DFT results

cubic Co1 Si2 in Fm-3m, #225, free-standing 1.23 nm thick (111) film, 12 atomic layers, Si termination top and bottom, bulk-truncated d_12(Si–Co) = 0.77 Å, ordered N adatoms (8.2 nm⁻²) on the top face only / RPBE on rescaled r²SCAN geometries / density of states at the Fermi level (per atom of the conductor) 0.501 states/(eV atom)
cubic Al1 Pt1 in P213, #198, free-standing 1.5 nm diameter [110] nanowire, 84 atoms per unit cell, composition Al42Pt42 / r2SCAN (remark: magnetic here, unlike the bulk, perhaps spuriously; functionals differ widely on its moments) / density of states at the Fermi level 0.318 states/(eV atom)
tetragonal Si2 W1 in I4/mmm, #139, free-standing 0.82 nm diameter [110] nanowire, 18 atoms per unit cell, composition W6Si12 / PBEsol on rescaled r²SCAN geometries (remark: partly reconstructed from the ideal cut) / density of states at the Fermi level 0.647 states/(eV atom)
cubic Al1 Ir1 in Pm-3m, #221, free-standing 0.81 nm diameter [111] nanowire, 20 atoms per unit cell, composition Al10Ir10 / r2SCAN / density of states at the Fermi level 0.444 states/(eV atom)
a-Cu80N20, quenched from the melt / r²SCAN on PBEsol geometries (remark: some light atoms bonded to each other; partly a metal with trapped N2 molecules; its elements have begun to separate, so it may depend on the cell's size; not fully relaxed; a learned potential made the glass) / density of states at the Fermi level 0.25 states/(eV atom)
cubic Nb in Im-3m, #229, free-standing 1.24 nm diameter [111] nanowire, 19 atoms per unit cell / PBEsol + non-self-consistent spin-orbit coupling on rescaled r²SCAN geometries (remark: functionals differ widely on its moments) / density of states at the Fermi level 1.25 states/(eV atom)
a-NiSi, quenched from the melt / LDA on PBEsol geometries (remark: a learned potential made the glass) / density of states at the Fermi level 0.34 states/(eV atom) / energy above the Pnma crystal 0.175 eV/atom
RuAl in Pm-3m, free-standing 1.9 nm thick (110) film, 9 atomic layers, with 7.9 H atoms/nm² adsorbed in an ordered layer on the top face / PBEsol on rescaled r²SCAN geometries (remark: a slightly lower magnetic state may exist) / density of states at the Fermi level (per atom of the conductor) 0.872 states/(eV atom)
cubic Al3 Sc1 in Pm-3m, #221, randomly placed interstitial C atoms, concentration of 5.8 per 100 host sites / LDA on PBEsol geometries / density of states at the Fermi level 0.35 states/(eV atom)
cubic Pt in Fm-3m, #225, free-standing 1.25 nm diameter [100] nanowire, 32 atoms per unit cell / r²SCAN on rescaled PBEsol geometries / density of states at the Fermi level 2.26 states/(eV atom)
hexagonal Si2 V1 in P6222, #180, randomly placed V atoms on Si sites, concentration 9% on the silicon sublattice, 5.8 per 100 sites overall / PBEsol / density of states at the Fermi level 0.55 states/(eV atom)
tetragonal P1 Ta1 in I41md, #109, free-standing 0.66 nm thick (100) film, 4 monolayers / PBEsol + non-self-consistent spin-orbit coupling on rescaled r²SCAN geometries / density of states at the Fermi level 0.459 states/(eV atom)
cubic Ta in Im-3m, #229, free-standing 1.82 nm thick (100) film, 11 monolayers / PBEsol on rescaled r²SCAN geometries / density of states at the Fermi level 1.15 states/(eV atom)
hexagonal Ru in P63/mmc, #194, randomly placed interstitial B atoms, concentration of 12.0 per 100 host sites / r²SCAN on PBEsol geometries / density of states at the Fermi level 0.78 states/(eV atom)
Al3Hf in I4/mmm, randomly placed Hf atoms on Al sites, D022 structure, 6.2 per 100 lattice sites, or 8% of the Al sites / PBEsol / density of states at the Fermi level 0.44 states/(eV atom)
Rh in Fm-3m, free-standing 1.14 nm thick (100) film, 6 atomic layers, with 6.9 F atoms/nm² adsorbed in an ordered layer on the top face / r2SCAN / density of states at the Fermi level (per atom of the conductor) 1.29 states/(eV atom)